Zn2RhTi3(110) surface [P4mm], film 6.6 angstroms in thickness / DFT (r2SCAN) / specific surface energy 1.9 J m⁻²
beta1-Cu3Al [Fm-3m], Si substituting for Cu (next to 4 Al and 4 Cu), 1 in 24 / MACE-MPA-0 (machine-learned potential) / energy of substitution 0.9 eV
CdMn2Br6, neutral Mn vacancy in a sheet, 36-atom cell / DFT (PBEsol) / vacuum work function 5.9 eV
AuAgBaS2 [C2/m], Pb atom occupying an Au lattice site (Pb_Au), 1 out of 6 / DFT (PBEsol) / calculated largest spacing between adjacent energy levels near the Fermi level 1.393 eV / calculated E_LUMO − E_HOMO 0.000 eV
InScY2N4 [Pmm2], C atom occupying a N lattice site (C_N) (next to 3 In, 2 Sc and 1 Y), 1 out of 16 / DFT-LDA (remark: doubtful: it includes the strain energy of another functional's geometry) / energy of substitution 4.0 eV
Bi2InO4F [C2/m], neutral O vacancy (4-fold site), 24-atom cell, from the pure elements / DFT (r2SCAN) / defect formation energy 4.0 eV
Sr6S5Se [C2/m] / DFT (r2SCAN) / calculated energy band gap 2.8 eV
AlLiP2S6 [C2/c], atomically thin sheet, layer count 2 / HSE06+D3 / IP 7.1 eV